Relaxed structures from a DFT study of Ni substituting for Si at the coincidence interface of Si-terminated NiSi2(111) with N-terminated TiN(111)

They can include metastable forms and reference structures, such as a clean host or a free molecule. Learned potentials proposed many of the starting structures, and made any amorphous part.

A slab (N48Ni37Si71Ti36), relaxed in r2SCAN with the first 45 atoms held:
192
Lattice="9.52 3.2978 0 -7.616 6.5957 0 0 0 37.05" pbc="T T F"
Ti 0.306 1.656 12.431
Ti 2.287 3.661 12.417
Ti -0.454 4.377 12.404
Ti -3.348 4.911 12.533
Ti 3.202 8.759 12.548
Ti -2.504 2.222 12.554
Ti 5.094 3.204 12.62
Ti 4.212 5.913 12.556
Ti 1.45 6.527 12.563
Ti -1.447 7.036 12.591
Ti -4.405 7.54 12.559
Ti 0.417 9.352 12.62
N 1.895 2.041 13.598
N -0.888 2.814 13.59
N 1.159 4.834 13.589
N 6.697 3.858 13.659
N -1.688 5.34 13.724
N 0.177 7.631 13.656
N -2.803 8.081 13.655
N 0.099 0.089 13.759
N -3.789 3.319 13.809
N 3.753 4.257 13.755
N -4.71 5.871 13.808
N 3.059 7.093 13.819
Si -4.98 4.329 14.694
Si 1.004 1.163 14.906
Si -1.187 4.036 14.895
Si 2.369 4.491 14.895
Si 6.536 4.207 15.338
Si 0.58 7.601 15.334
Si -3.011 7.752 15.336
Ni -3.132 3.182 15.876
Ni -4.908 6.486 15.88
Ni 2.627 6.594 15.879
Ni 0.74 3.223 16.095
Ni 8.427 3.162 16.114
Ni 4.562 3.312 16.117
Ni -1.251 6.493 16.138
Si -1.142 2.089 16.631
Si 2.664 2.154 16.641
Si 0.696 5.419 16.644
Si -3.08 5.336 16.718
Si 4.481 5.473 16.72
Si -1.163 8.72 16.693
Si 2.723 8.744 16.725
N 1.996 2.124 6.501
N -0.874 2.677 6.5
N -3.728 3.229 6.519
N 6.744 3.774 6.528
N 3.9 4.328 6.516
N 1.041 4.886 6.5
N -1.82 5.434 6.512
N -4.672 5.974 6.518
N 2.944 7.082 6.52
N 0.085 7.636 6.527
N -2.762 8.175 6.526
N 1.986 9.821 6.516
Ti -1.184 1.028 7.331
Ti 3.579 2.681 7.33
Ti 0.721 3.23 7.298
Ti -2.134 3.782 7.318
Ti -4.992 4.329 7.335
Ti 5.485 4.878 7.342
Ti 2.627 5.426 7.323
Ti -0.233 5.98 7.326
Ti -3.09 6.533 7.337
Ti -5.947 7.078 7.322
Ti 1.67 8.173 7.342
Ti -1.183 8.726 7.362
N 0.393 1.575 8.839
N 2.318 3.772 8.839
N -0.547 4.34 8.835
N 5.162 3.218 8.886
N -3.403 4.881 8.879
N -6.265 5.429 8.883
N 7.048 5.429 8.867
N 4.211 5.973 8.883
N 1.366 6.543 8.866
N -1.489 7.083 8.881
N -4.349 7.61 8.866
N 0.394 9.285 8.886
Ti 1.992 2.112 9.978
Ti -0.881 2.685 9.974
Ti 3.898 4.327 10.013
Ti 1.054 4.89 9.973
Ti -1.818 5.434 9.998
Ti -4.673 5.966 10.036
Ti -7.534 6.525 10.014
Ti 5.786 6.53 10.035
Ti 2.951 7.086 10.043
Ti 6.732 3.783 10.066
Ti 0.102 7.642 10.062
Ti -2.767 8.16 10.06
N 0.719 3.228 11.178
N -2.138 3.797 11.239
N 2.64 5.42 11.249
N -5.958 7.066 11.249
N 3.586 2.629 11.268
N -4.992 4.328 11.297
N 8.29 4.347 11.269
N 5.463 4.866 11.301
N -0.192 6.013 11.259
N -3.068 6.52 11.29
N 1.669 8.198 11.3
N -1.183 8.73 11.346
Si -3.111 3.208 18.184
Si -4.942 6.488 18.193
Si 2.653 6.556 18.192
Si 0.739 3.222 18.31
Si 8.415 3.232 18.32
Si 4.518 3.261 18.323
Si -1.182 6.475 18.341
Ni -1.212 2.144 19.031
Ni 2.651 2.075 19.036
Ni 0.775 5.447 19.044
Ni -1.154 8.734 19.017
Ni -3.085 5.376 19.087
Ni 4.523 5.445 19.085
Ni 2.684 8.721 19.097
Si 0.718 1.042 19.795
Si -4.973 4.311 19.848
Si -1.148 4.326 19.814
Si 2.638 4.301 19.802
Si 6.435 4.334 19.824
Si -3.053 7.602 19.788
Si 0.749 7.631 19.815
Si -1.19 2.14 21.373
Si 2.646 2.106 21.368
Si -3.077 5.398 21.395
Si 0.747 5.421 21.38
Si 4.545 5.42 21.396
Si -1.154 8.733 21.368
Si 2.642 8.717 21.403
Ni 0.703 1.049 22.11
Ni -1.147 4.332 22.145
Ni 2.642 4.292 22.127
Ni -3.037 7.616 22.091
Ni 0.721 7.616 22.146
Ni 6.449 4.333 22.171
Ni 4.541 7.597 22.158
Si -4.988 6.541 22.824
Si 4.565 3.21 22.931
Si 8.352 3.228 22.946
Si 2.629 6.503 22.911
Si -3.05 3.235 22.958
Si 0.724 3.217 22.971
Si -1.173 6.501 22.98
Si -3.07 7.612 24.441
Si 0.636 1.084 24.549
Si -4.997 4.337 24.47
Si 2.654 4.291 24.486
Si 0.708 7.586 24.499
Si -1.16 4.264 24.582
Si 6.534 4.37 24.585
Ni -5.005 6.563 25.005
Ni 8.352 3.13 25.218
Ni 4.564 3.198 25.216
Ni -3.103 3.294 25.233
Ni 2.61 6.508 25.188
Ni 0.792 3.264 25.269
Ni -1.218 6.491 25.296
Si 4.534 5.425 25.909
Si -1.187 8.701 26.048
Si 2.748 8.76 26.047
Si 2.632 2.036 26.114
Si 0.718 5.429 26.062
Si -3.222 5.501 26.153
Ni -1.16 2.067 26.558
Ni -4.95 6.603 27.358
Si 8.36 3.138 27.513
Si -3.023 3.223 27.543
Si 2.587 6.456 27.545
Si 0.663 3.196 27.621
Si 4.499 3.229 27.558
Si -1.227 6.535 27.646
Ni 4.551 5.428 28.096
Ni 2.659 8.538 28.299
Ni 2.647 2.248 28.422
Ni 0.668 5.41 28.372
Ni -1.204 8.756 28.36
Ni 0.484 1.058 28.474
Ni -3.096 5.388 28.501
Si -3.114 7.642 28.989
Si -1.339 2.075 29.06
Si 2.671 4.411 29.134
Si 0.729 7.643 29.11
Si -1.205 4.437 29.21
Si 4.546 7.453 29.174
Si 6.104 4.256 29.376
Si -5.253 6.642 29.583
Si 2.027 9.588 30.382
Si 4.355 5.417 30.555

A slab (N48Ni36Si72Ti36), relaxed in r2SCAN with the first 45 atoms held:
192
Lattice="9.52 3.2978 0 -7.616 6.5957 0 0 0 37.05" pbc="T T F"
Ti 0.306 1.656 12.431
Ti 2.287 3.661 12.417
Ti -0.454 4.377 12.404
Ti -3.348 4.911 12.533
Ti 3.202 8.759 12.548
Ti -2.504 2.222 12.554
Ti 5.094 3.204 12.62
Ti 4.212 5.913 12.556
Ti 1.45 6.527 12.563
Ti -1.447 7.036 12.591
Ti -4.405 7.54 12.559
Ti 0.417 9.352 12.62
N 1.895 2.041 13.598
N -0.888 2.814 13.59
N 1.159 4.834 13.589
N 6.697 3.858 13.659
N -1.688 5.34 13.724
N 0.177 7.631 13.656
N -2.803 8.081 13.655
N 0.099 0.089 13.759
N -3.789 3.319 13.809
N 3.753 4.257 13.755
N -4.71 5.871 13.808
N 3.059 7.093 13.819
Si -4.98 4.329 14.694
Si 1.004 1.163 14.906
Si -1.187 4.036 14.895
Si 2.369 4.491 14.895
Si 6.536 4.207 15.338
Si 0.58 7.601 15.334
Si -3.011 7.752 15.336
Ni -3.132 3.182 15.876
Ni -4.908 6.486 15.88
Ni 2.627 6.594 15.879
Ni 0.74 3.223 16.095
Ni 8.427 3.162 16.114
Ni 4.562 3.312 16.117
Ni -1.251 6.493 16.138
Si -1.142 2.089 16.631
Si 2.664 2.154 16.641
Si 0.696 5.419 16.644
Si -3.08 5.336 16.718
Si 4.481 5.473 16.72
Si -1.163 8.72 16.693
Si 2.723 8.744 16.725
N 1.996 2.124 6.501
N -0.873 2.677 6.5
N -3.728 3.228 6.519
N 6.744 3.774 6.528
N 3.9 4.327 6.516
N 1.042 4.886 6.5
N -1.819 5.434 6.512
N -4.671 5.973 6.518
N 2.944 7.082 6.52
N 0.085 7.636 6.527
N -2.762 8.175 6.526
N 1.986 9.821 6.516
Ti -1.184 1.028 7.331
Ti 3.579 2.681 7.33
Ti 0.721 3.23 7.298
Ti -2.134 3.782 7.318
Ti -4.991 4.329 7.335
Ti 5.486 4.878 7.343
Ti 2.627 5.426 7.323
Ti -0.232 5.98 7.326
Ti -3.089 6.532 7.337
Ti -5.946 7.077 7.322
Ti 1.671 8.173 7.343
Ti -1.183 8.726 7.362
N 0.393 1.575 8.839
N 2.318 3.772 8.839
N -0.547 4.34 8.835
N 5.162 3.218 8.886
N -3.403 4.881 8.879
N -6.264 5.429 8.883
N 7.049 5.429 8.867
N 4.212 5.973 8.883
N 1.367 6.543 8.866
N -1.489 7.082 8.881
N -4.348 7.61 8.866
N 0.395 9.285 8.886
Ti 1.992 2.112 9.978
Ti -0.88 2.685 9.974
Ti 3.898 4.326 10.014
Ti 1.054 4.89 9.973
Ti -1.817 5.434 9.998
Ti -4.673 5.966 10.036
Ti -7.534 6.525 10.014
Ti 5.786 6.53 10.035
Ti 2.951 7.086 10.043
Ti 6.732 3.783 10.067
Ti 0.103 7.642 10.062
Ti -2.766 8.159 10.06
N 0.719 3.228 11.178
N -2.138 3.797 11.239
N 2.64 5.42 11.249
N -5.958 7.066 11.249
N 3.587 2.629 11.268
N -4.992 4.328 11.297
N 8.29 4.347 11.269
N 5.463 4.866 11.301
N -0.192 6.013 11.259
N -3.068 6.52 11.29
N 1.669 8.198 11.3
N -1.183 8.73 11.346
Si -3.106 3.207 18.184
Si -4.942 6.488 18.189
Si 2.653 6.559 18.191
Si 0.74 3.219 18.309
Si 8.412 3.229 18.322
Si 4.517 3.268 18.324
Si -1.184 6.473 18.339
Ni -1.206 2.139 19.037
Ni 2.652 2.074 19.035
Ni 0.775 5.446 19.037
Ni -1.165 8.726 19.02
Ni -3.087 5.374 19.085
Ni 4.525 5.458 19.089
Ni 2.686 8.725 19.098
Si 0.725 1.04 19.807
Si -1.147 4.324 19.805
Si 2.641 4.302 19.793
Si 6.436 4.331 19.812
Si -3.061 7.595 19.801
Si 0.75 7.631 19.803
Si -4.973 4.321 19.861
Si -1.181 2.133 21.374
Si 2.648 2.103 21.367
Si -3.076 5.399 21.391
Si 0.754 5.419 21.365
Si 4.553 5.439 21.394
Si -1.164 8.725 21.365
Si 2.646 8.725 21.402
Ni 0.716 1.047 22.143
Ni -1.142 4.331 22.135
Ni 2.654 4.296 22.117
Ni -3.054 7.604 22.121
Ni 0.721 7.617 22.13
Ni -4.977 4.326 22.188
Ni 6.45 4.325 22.151
Si -3.044 3.226 22.93
Si 4.57 3.211 22.916
Si 8.35 3.226 22.933
Si -4.996 6.549 22.901
Si 2.627 6.507 22.887
Si 0.734 3.226 22.956
Si -1.171 6.496 22.956
Si -4.987 4.344 24.483
Si 2.664 4.307 24.455
Si -3.062 7.616 24.451
Si 0.702 7.578 24.465
Si 0.635 1.092 24.567
Si -1.145 4.253 24.555
Si 6.536 4.356 24.554
Ni 8.348 3.123 25.209
Ni 4.579 3.194 25.203
Ni -3.096 3.266 25.201
Ni 2.615 6.503 25.169
Ni -4.991 6.576 25.168
Ni 0.803 3.281 25.262
Ni -1.203 6.497 25.276
Si 4.543 5.415 25.894
Si 2.657 2.163 26.034
Si -3.115 5.421 26.046
Si 2.655 8.686 25.969
Si 0.727 5.438 26.056
Si -1.169 8.703 26.053
Ni -1.126 2.072 26.574
Si -5.006 6.581 27.423
Si -3.021 3.217 27.52
Si 8.403 3.179 27.528
Si 2.623 6.464 27.531
Si 0.687 3.187 27.637
Si 4.543 3.197 27.553
Si -1.209 6.561 27.628
Ni 4.56 5.397 28.082
Ni 2.757 8.582 28.234
Ni 2.698 2.142 28.344
Ni -3.144 5.446 28.359
Ni 0.695 5.431 28.358
Ni -1.143 8.77 28.369
Ni 0.517 1.063 28.612
Si -1.33 2.13 29.047
Si 2.678 4.382 29.102
Si 0.783 7.647 29.084
Si -3.018 7.679 29.115
Si -1.209 4.481 29.166
Si 4.574 7.445 29.17
Si 6.136 4.284 29.369
Si -5.252 6.706 29.88
Si 1.931 9.472 30.341
Si 4.363 5.412 30.539

A slab (N48Ni37Si71Ti36), relaxed in r2SCAN with the first 45 atoms held:
192
Lattice="9.52 3.2978 0 -7.616 6.5957 0 0 0 37.05" pbc="T T F"
Ti 0.306 1.656 12.431
Ti 2.287 3.661 12.417
Ti -0.454 4.377 12.404
Ti -3.348 4.911 12.533
Ti 3.202 8.759 12.548
Ti -2.504 2.222 12.554
Ti 5.094 3.204 12.62
Ti 4.212 5.913 12.556
Ti 1.45 6.527 12.563
Ti -1.447 7.036 12.591
Ti -4.405 7.54 12.559
Ti 0.417 9.352 12.62
N 1.895 2.041 13.598
N -0.888 2.814 13.59
N 1.159 4.834 13.589
N 6.697 3.858 13.659
N -1.688 5.34 13.724
N 0.177 7.631 13.656
N -2.803 8.081 13.655
N 0.099 0.089 13.759
N -3.789 3.319 13.809
N 3.753 4.257 13.755
N -4.71 5.871 13.808
N 3.059 7.093 13.819
Si -4.98 4.329 14.694
Si 1.004 1.163 14.906
Si -1.187 4.036 14.895
Si 2.369 4.491 14.895
Si 6.536 4.207 15.338
Si 0.58 7.601 15.334
Si -3.011 7.752 15.336
Ni -3.132 3.182 15.876
Ni -4.908 6.486 15.88
Ni 2.627 6.594 15.879
Ni 0.74 3.223 16.095
Ni 8.427 3.162 16.114
Ni 4.562 3.312 16.117
Ni -1.251 6.493 16.138
Si -1.142 2.089 16.631
Si 2.664 2.154 16.641
Si 0.696 5.419 16.644
Si -3.08 5.336 16.718
Si 4.481 5.473 16.72
Si -1.163 8.72 16.693
Si 2.723 8.744 16.725
N 1.996 2.124 6.501
N -0.874 2.677 6.5
N -3.728 3.229 6.519
N 6.744 3.775 6.528
N 3.9 4.328 6.516
N 1.041 4.886 6.5
N -1.82 5.434 6.512
N -4.672 5.974 6.518
N 2.944 7.082 6.52
N 0.085 7.636 6.526
N -2.762 8.175 6.526
N 1.986 9.821 6.516
Ti -1.184 1.029 7.331
Ti 3.579 2.681 7.33
Ti 0.721 3.23 7.297
Ti -2.134 3.782 7.318
Ti -4.991 4.329 7.335
Ti 5.485 4.878 7.342
Ti 2.627 5.426 7.322
Ti -0.233 5.98 7.326
Ti -3.09 6.533 7.337
Ti -5.946 7.078 7.322
Ti 1.67 8.173 7.342
Ti -1.183 8.726 7.362
N 0.393 1.575 8.838
N 2.318 3.772 8.838
N -0.547 4.34 8.835
N 5.162 3.218 8.886
N -3.403 4.881 8.879
N -6.265 5.43 8.883
N 7.048 5.429 8.867
N 4.211 5.973 8.883
N 1.366 6.543 8.866
N -1.489 7.083 8.881
N -4.349 7.61 8.865
N 0.394 9.285 8.886
Ti 1.992 2.112 9.978
Ti -0.881 2.685 9.973
Ti 3.898 4.327 10.013
Ti 1.054 4.89 9.973
Ti -1.818 5.434 9.998
Ti -4.673 5.966 10.036
Ti -7.534 6.525 10.014
Ti 5.785 6.53 10.035
Ti 2.951 7.086 10.043
Ti 6.732 3.783 10.067
Ti 0.102 7.642 10.062
Ti -2.767 8.16 10.06
N 0.719 3.228 11.178
N -2.138 3.797 11.239
N 2.64 5.42 11.249
N -5.958 7.066 11.249
N 3.586 2.629 11.268
N -4.992 4.329 11.297
N 8.289 4.347 11.269
N 5.463 4.866 11.301
N -0.192 6.013 11.258
N -3.068 6.52 11.29
N 1.669 8.198 11.3
N -1.183 8.73 11.346
Si -3.099 3.206 18.186
Si -4.941 6.485 18.189
Si 2.654 6.555 18.191
Si 0.749 3.217 18.308
Si 8.412 3.225 18.324
Si 4.516 3.265 18.324
Si -1.183 6.471 18.338
Ni -1.191 2.138 19.035
Ni 2.656 2.067 19.042
Ni 0.775 5.443 19.04
Ni -1.169 8.723 19.023
Ni -3.086 5.375 19.085
Ni 4.53 5.457 19.085
Ni 2.685 8.718 19.097
Si 0.732 1.03 19.814
Si -1.149 4.323 19.807
Si 2.645 4.298 19.785
Si 6.445 4.332 19.802
Si -3.06 7.59 19.815
Si 0.748 7.629 19.804
Si -4.969 4.321 19.862
Si -1.157 2.134 21.375
Si 2.652 2.09 21.376
Si -3.079 5.402 21.395
Si 0.751 5.417 21.367
Si 4.565 5.434 21.389
Si -1.164 8.725 21.369
Si 2.65 8.716 21.404
Ni -1.152 4.334 22.139
Ni 2.661 4.288 22.098
Ni 6.48 4.333 22.126
Ni -3.054 7.6 22.148
Ni 0.717 7.619 22.126
Ni 0.731 1.023 22.156
Ni -4.969 4.321 22.186
Si -3.044 3.22 22.948
Si 0.733 3.219 22.922
Si 4.597 3.227 22.885
Si -4.986 6.533 22.949
Si 2.63 6.506 22.861
Si 8.356 3.222 22.955
Si -1.164 6.497 22.976
Si 2.676 4.301 24.431
Si -4.985 4.348 24.493
Si 6.572 4.374 24.543
Si -3.059 7.612 24.489
Si 0.704 7.592 24.466
Si 0.648 1.077 24.597
Si -1.171 4.266 24.566
Ni 4.641 3.234 25.145
Ni 2.615 6.501 25.114
Ni 8.359 3.127 25.242
Ni -3.112 3.265 25.225
Ni 0.783 3.284 25.192
Ni -4.988 6.547 25.246
Ni -1.193 6.509 25.299
Si 2.691 2.174 25.891
Si 4.532 5.416 25.94
Si 0.724 5.42 26.043
Si 2.654 8.684 26.009
Si -3.116 5.431 26.084
Si -1.148 8.721 26.097
Ni -1.145 2.077 26.531
Si 2.613 6.461 27.391
Si -3.034 3.187 27.549
Si 4.609 3.233 27.499
Si 0.672 3.18 27.559
Si 8.431 3.203 27.616
Si -5.046 6.577 27.676
Si -1.192 6.57 27.674
Ni 2.739 2.254 28.075
Ni 4.516 5.401 28.165
Ni 2.664 8.568 28.249
Ni 0.686 5.367 28.331
Ni -3.11 5.437 28.37
Ni -1.182 8.756 28.429
Ni 0.669 1.145 28.653
Si -1.289 2.077 29.014
Si -1.221 4.436 29.112
Si 0.715 7.626 29.092
Si -4.932 4.276 29.169
Si -3.169 7.664 29.174
Si 2.576 4.209 29.352
Si 6.131 4.26 29.386
Ni 2.615 6.447 29.607
Si 2.315 1.914 30.302
Si 4.493 5.489 30.642

A slab (N48Ni36Si72Ti36), relaxed in r2SCAN with the first 45 atoms held:
192
Lattice="9.52 3.2978 0 -7.616 6.5957 0 0 0 37.05" pbc="T T F"
Ti 0.306 1.656 12.431
Ti 2.287 3.661 12.417
Ti -0.454 4.377 12.404
Ti -3.348 4.911 12.533
Ti 3.202 8.759 12.548
Ti -2.504 2.222 12.554
Ti 5.094 3.204 12.62
Ti 4.212 5.913 12.556
Ti 1.45 6.527 12.563
Ti -1.447 7.036 12.591
Ti -4.405 7.54 12.559
Ti 0.417 9.352 12.62
N 1.895 2.041 13.598
N -0.888 2.814 13.59
N 1.159 4.834 13.589
N 6.697 3.858 13.659
N -1.688 5.34 13.724
N 0.177 7.631 13.656
N -2.803 8.081 13.655
N 0.099 0.089 13.759
N -3.789 3.319 13.809
N 3.753 4.257 13.755
N -4.71 5.871 13.808
N 3.059 7.093 13.819
Si -4.98 4.329 14.694
Si 1.004 1.163 14.906
Si -1.187 4.036 14.895
Si 2.369 4.491 14.895
Si 6.536 4.207 15.338
Si 0.58 7.601 15.334
Si -3.011 7.752 15.336
Ni -3.132 3.182 15.876
Ni -4.908 6.486 15.88
Ni 2.627 6.594 15.879
Ni 0.74 3.223 16.095
Ni 8.427 3.162 16.114
Ni 4.562 3.312 16.117
Ni -1.251 6.493 16.138
Si -1.142 2.089 16.631
Si 2.664 2.154 16.641
Si 0.696 5.419 16.644
Si -3.08 5.336 16.718
Si 4.481 5.473 16.72
Si -1.163 8.72 16.693
Si 2.723 8.744 16.725
N 1.996 2.124 6.501
N -0.874 2.677 6.5
N -3.728 3.229 6.519
N 6.744 3.774 6.528
N 3.9 4.328 6.516
N 1.041 4.886 6.5
N -1.82 5.434 6.512
N -4.672 5.974 6.518
N 2.944 7.082 6.52
N 0.085 7.636 6.527
N -2.762 8.175 6.526
N 1.986 9.821 6.516
Ti -1.184 1.028 7.331
Ti 3.579 2.681 7.33
Ti 0.721 3.23 7.298
Ti -2.134 3.782 7.318
Ti -4.991 4.329 7.335
Ti 5.485 4.878 7.343
Ti 2.627 5.426 7.323
Ti -0.233 5.98 7.326
Ti -3.09 6.533 7.337
Ti -5.947 7.078 7.322
Ti 1.67 8.173 7.343
Ti -1.183 8.726 7.362
N 0.393 1.575 8.839
N 2.318 3.772 8.839
N -0.547 4.34 8.835
N 5.162 3.218 8.886
N -3.403 4.881 8.879
N -6.265 5.43 8.884
N 7.048 5.429 8.867
N 4.211 5.973 8.883
N 1.366 6.543 8.866
N -1.489 7.083 8.881
N -4.349 7.61 8.866
N 0.394 9.285 8.886
Ti 1.992 2.112 9.978
Ti -0.881 2.685 9.974
Ti 3.898 4.327 10.014
Ti 1.054 4.89 9.973
Ti -1.817 5.434 9.998
Ti -4.673 5.966 10.036
Ti -7.534 6.525 10.014
Ti 5.785 6.53 10.035
Ti 2.951 7.086 10.043
Ti 6.732 3.783 10.067
Ti 0.103 7.642 10.062
Ti -2.766 8.16 10.06
N 0.719 3.228 11.178
N -2.138 3.798 11.239
N 2.64 5.42 11.249
N -5.958 7.066 11.249
N 3.586 2.629 11.268
N -4.992 4.329 11.297
N 8.289 4.347 11.269
N 5.463 4.866 11.301
N -0.192 6.013 11.259
N -3.068 6.52 11.29
N 1.669 8.198 11.301
N -1.183 8.73 11.346
Si -3.1 3.207 18.185
Si -4.943 6.488 18.188
Si 2.654 6.559 18.191
Si 0.749 3.221 18.307
Si 8.411 3.227 18.323
Si 4.516 3.267 18.326
Si -1.188 6.473 18.338
Ni -1.192 2.139 19.029
Ni 2.655 2.071 19.045
Ni 0.771 5.45 19.034
Ni -1.169 8.724 19.027
Ni -3.09 5.375 19.082
Ni 4.53 5.459 19.089
Ni 2.684 8.724 19.098
Si 0.73 1.035 19.818
Si -1.151 4.324 19.799
Si 2.639 4.305 19.78
Si 6.447 4.335 19.802
Si -3.063 7.589 19.813
Si 0.75 7.632 19.808
Si -4.973 4.324 19.864
Si -1.159 2.136 21.368
Si 2.649 2.096 21.378
Si -3.089 5.4 21.392
Si 0.743 5.425 21.36
Si 4.56 5.438 21.392
Si -1.166 8.725 21.372
Si 2.647 8.723 21.404
Ni -1.158 4.335 22.125
Ni 2.645 4.302 22.091
Ni 6.482 4.337 22.131
Ni -3.059 7.593 22.148
Ni 0.72 7.622 22.136
Ni 0.726 1.034 22.163
Ni -4.981 4.323 22.193
Si 4.584 3.229 22.847
Si -3.049 3.227 22.937
Si 0.725 3.23 22.926
Si 2.624 6.509 22.883
Si 8.36 3.224 22.963
Si -4.998 6.534 22.956
Si -1.163 6.493 22.967
Si 2.664 4.312 24.422
Si -4.995 4.348 24.499
Si -1.174 4.266 24.547
Si 6.576 4.372 24.543
Si -3.068 7.596 24.481
Si 0.712 7.585 24.476
Si 0.638 1.087 24.607
Ni 4.618 3.227 25.089
Ni -3.113 3.271 25.213
Ni 0.777 3.307 25.203
Ni 2.62 6.497 25.155
Ni 8.362 3.117 25.26
Ni -5.005 6.542 25.259
Ni -1.191 6.494 25.288
Si 2.682 2.175 25.873
Si 4.55 5.396 25.904
Si -1.177 8.714 26.026
Si -3.125 5.43 26.069
Si 0.732 5.435 26.078
Si 2.651 8.67 26.054
Ni -1.133 2.094 26.503
Si 4.566 3.228 27.423
Si -2.997 3.19 27.531
Si 2.657 6.437 27.471
Si 0.667 3.205 27.567
Si 8.43 3.243 27.62
Si -1.197 6.551 27.639
Si -5.072 6.549 27.692
Ni 2.715 2.248 28.054
Ni 4.558 5.379 28.125
Ni -1.254 8.781 28.328
Ni -3.098 5.431 28.354
Ni 0.772 5.425 28.41
Ni 2.635 8.499 28.351
Ni 0.682 1.134 28.659
Si -1.239 2.116 29.005
Si 4.608 7.492 29.139
Si 0.503 7.761 29.087
Si -1.193 4.47 29.157
Si -3.199 7.67 29.157
Si 2.683 4.276 29.262
Si 6.226 4.254 29.266
Si 2.247 6.77 30.107
Si 2.298 1.952 30.279
Si 4.472 5.441 30.541
